Calculated properties

Compound; Symmetry; System; Theory; Remark; Result; experimental value
Ga₄P₂SbAs; Pm; -; PBEsol; -; compression modulus 70 GPa; -
Na₂ZrTeO₆; R-3; -; sX-LDA; -; computed band-gap energy 4.6 eV; -
ordered Ba₀.₈Sr₀.₂Zn; P4/mmm; -; PBEsol; -; ΔHf -0.1 eV atom⁻¹; -
MgSc₂Sn; P4/mmm; neutral boron interstitial defect, 32-atom cell, from the pure elements; SevenNet-0 (machine-learned potential); -; E_f 0.5 eV; -
Hf₃ZrO; Pm-3m; -; AM05; -; density of states within about 0.4 eV of the Fermi energy 0.760 states/eV per atom; -
Pb₄SnSeTe₄; R-3m; gallium replacing tin, 1 in 4; HSE06; -; "computed largest gap near EF 0.454 eV; computed electronic gap between occupied and empty levels 0.000 eV"; -
MnFeAl2; I-4m2; (100) surface, 5.4 Å film; LDA; doubtful: it includes the strain energy of another functional's geometry; surface energy σ 2.4 J/m²; -
ordered Mg₀.₂₅Zn₀.₇₅O (0 1 0); P2₁/m; 7.5 Å film; r2SCAN; -; surface energy σ 1.9 J/m²; -
Sr₂Rh₄PdSb₃; P-4m2; neutral antimony-site vacancy (4-fold site), 30-atom cell, from the pure elements; PET-OMAD-S (machine-learned potential); -; E_f 3.2 eV; -
beryllium nitride (Be₃N₂); -; (10-10)-cut slab, about 7 Å thick, with Zn for the outermost Be; HSE06; -; IP 4.8 eV; -
Sc₃AsSe₂ (0 1 0); C2/m; 17.2 Å film; r2SCAN; -; surface energy σ 1.2 J/m²; -
Tl₂MnSnCl₆ (10-10); R-3; 8.6 Å film; r2SCAN; not the ground state; IP 6.0 eV; -
LuSeO₃Cl (0 1 0); Pnma; 10.2 Å film; EV93; -; electron affinity χ 2.3 eV; -
Ni2B; I4/mcm; Fe substituting for Ni, 1 in 16; r2SCAN-L; -; "density of states within about 0.4 eV of the Fermi energy 0.657 states/eV per atom; electron spin polarization in an energy window around EF -10.44 %; net spin magnetic moment per cell 2.946 μ_B; max. atomic spin moment ms 2.228 μ_B"; -
MoWPt₆Cu₄; I4/mmm; -; PBEsol; -; ΔHf -0.2 eV atom⁻¹; -
Sc₂InAlN₄; R3m; phosphorus replacing nitrogen (next to 3 Al and 3 In), 1 in 16; optB86b-vdW; -; "computed largest gap near EF 0.659 eV; computed electronic gap between occupied and empty levels 0.659 eV"; -
YAlN2; P4/mmm; -; LC-ωPBE; -; computed band-gap energy 6.7 eV; -
La2Co3RhPt6; C2/m; -; SevenNet-0 (machine-learned potential); not the ground state; average volume per atom 18 Å³ per atom; -
ZrIrPdAl (1 1 0); F-43m; 4.5 Å film; HSE06; -; density of states within about 0.2 eV of the Fermi energy 0.398 states/eV per atom; -
FePtPd₂Ni₄; Pmmm; gallium replacing nickel (next to 4 Ni, 4 Pd and 4 Pt), 1 in 16; PBEsol; -; ΔE_sub -1.3 eV; -
L21 NbCo₂Al; -; copper replacing cobalt, 25% Cu; GAM; -; "density of states within about 0.4 eV of the Fermi energy 0.476 states/eV per atom; electron spin polarization in an energy window around EF -14.07 %; net spin magnetic moment per cell 2.539 μ_B; max. atomic spin moment ms 1.395 μ_B"; -
In8Ga4B4As15N; Cm; -; PBEsol; -; computed electronic gap between occupied and empty levels 0.000 eV; -
CaY₂Cu; P4/mmm; neutral yttrium self-interstitial, 32-atom cell; r2SCAN; -; density of states within about 0.4 eV of the Fermi energy 1.074 states/eV per atom; -
Y₂RuNi₃P₄; P-4m2; neutral phosphorus-site vacancy (site 1 of 3), 30-atom cell, from the pure elements; PET-MAD-S 1.6 (machine-learned potential); -; E_f 0.8 eV; -
ordered Si₀.₅Sn₀.₅; Pmna; aluminum replacing tin, 1 in 16; r2SCAN; -; ΔE_sub -0.2 eV; -
vacancy-ordered double perovskite cesium tellurium bromide (1 1 1); -; 18.8 Å film; LDA; -; computed minimum direct energy gap 2.254 eV; -
zinc-blende AlAs; F-43m; (110) surface, 8.0 Å film; PBEsol+D3(BJ); -; electron affinity χ 4.3 eV; AlAs (F-43m): electron affinity 3.5 eV (approximate value)
ordered AlAs₀.₇₅Sb₀.₂₅; I-42m; phosphorus replacing arsenic (site 1 of 2), 1 in 15; rSCAN; doubtful: it includes the strain energy of another functional's geometry; ΔE_sub -0.1 eV; -
CoAl₁₂ (0 0 1); Im-3; 7.4 Å film; LDA; doubtful: the k-mesh, or the interpolation on it, may be too coarse; density of states within about 0.2 eV of the Fermi energy 0.503 states/eV per atom; -
La4AgAl; P4/mmm; -; MACE-MPA-0 (machine-learned potential); -; compression modulus 35 GPa; -
WCo (11-20); R-3m; 8.0 Å film; optB88-vdW; doubtful: it includes the strain energy of another functional's geometry; surface energy σ 2.8 J/m²; -
Ru₂PtAl₃ (1 0 1); P4/mmm; 5.7 Å film; r2SCAN+SOC; doubtful: it includes the strain energy of another functional's geometry; surface energy σ 2.6 J/m²; -